## CoAgSn2(010) surface (space group Pmn2_1), 20.7 Å thick film
PBE results
surface energy per unit area: 0.6 J m⁻²

## rock-salt HfN(110) surface (space group Fm-3m), 4.8 Å thick film
PBEsol results
surface energy per unit area: 3.1 J m⁻²

## MnCoSi (space group Pnma), (001) surface, 13.6 Å film
MACE-MPA-0 (machine-learned potential) results
surface energy per unit area: 2.2 J m⁻²

## ordered In0.5Ga0.5P0.5Sb0.5(11-20) surface (space group R3m), 8.6 Å thick film
r2SCAN+SOC results
remark: doubtful: it includes the strain energy of another functional's geometry
surface energy per unit area: 0.3 J m⁻²

## In2ScAlAs4(11-20) surface (space group P3m1), 10.6 Å thick film
PBEsol results
surface energy per unit area: 0.6 J m⁻²

## InGaMgO4 (space group R3m), (11-20) surface, 5.0 Å film
PBEsol results
surface energy per unit area: 1.3 J m⁻²

## Fe2CoPt(010) surface (space group Immm), 8.5 Å thick film
LDA results
remark: doubtful: it includes the strain energy of another functional's geometry
surface energy per unit area: 2.4 J m⁻²

## HfMoSi(010) surface (space group Pnma), 5.2 Å thick film
PET-OMat-S (machine-learned potential) results
surface energy per unit area: 2.6 J m⁻²

## CSi3(11-20) surface (space group R3m), 10.2 Å thick film
PBE results
remark: doubtful: it includes the strain energy of another functional's geometry
surface energy per unit area: 0.7 J m⁻²

## corundum-type Ga2O3(0001) surface, 9.0 Å thick film
r2SCAN+rVV10 results
remark: doubtful: it includes the strain energy of another functional's geometry
surface energy per unit area: 1.5 J m⁻²

## MgGeO3(100) surface (space group C2/m), 10.7 Å thick film
LDA results
remark: doubtful: it includes the strain energy of another functional's geometry
surface energy per unit area: 1.2 J m⁻²

## ordered Sn0.5Ge0.25Si0.25(010) surface (space group Cm), 11.0 Å thick film
revPBE results
surface energy per unit area: 0.4 J m⁻²

## α-PbO2-type SnO2(100) surface, 4.8 Å thick film
rigid-ion Morse (force field) results
surface energy per unit area: 2.6 J m⁻²

## Ta2NbC3(100) surface (space group C2/m), 13.3 Å thick film
PET-OMAD-S (machine-learned potential) results
surface energy per unit area: 1.6 J m⁻²

## ordered Ta0.5Nb0.5As0.5P0.5(010) surface (space group Pc), 4.8 Å thick film
r2SCAN results
surface energy per unit area: 1.8 J m⁻²

## M'-LuTaO4(010) surface (space group P2/c), 5.4 Å thick film
r2SCAN results
remark: doubtful: it includes the strain energy of another functional's geometry
surface energy per unit area: 0.7 J m⁻²